DFT results

* the transition state of the gas-phase reaction HCl + Si(NH2)(OSiH3)3 → NH3 + SiCl(OSiH3)3, singlet path; second reactant: a molecular model of an amino group on oxide; surface modeled: silicon oxynitride: ωB97X-D3(BJ) H-Cl distance (breaking bond) 2.16 Å, H-Cl Mayer bond order (breaking bond) 0.13, Si-N distance (breaking bond) 1.88 Å, Si-N Mayer bond order (breaking bond) 0.83, H-N distance (forming bond) 1.03 Å, H-N Mayer bond order (forming bond) 0.89
* a-Si3N4 surface bearing 4.3 NH2 groups and 4.3 NH groups per nm², reaction N-H* + AlMe2(OiPr) → N-AlMe(OiPr)* + CH4 (AlMe2(OiPr) = isopropoxodimethylaluminium), surface cell area 1.16 nm²: rev-vdW-DF2//r²SCAN+rVV10 (remark: not checked against measurements; its edge-sharing tetrahedra may be unusually reactive; one patch of a glass that a learned potential made; the slab has a lower form) reaction energy (from the separated reactants to the adsorbed products) -2.28 eV, reaction energy (from the separated reactants to the separated products) -2.18 eV, desorption energy of the gaseous product 0.10 eV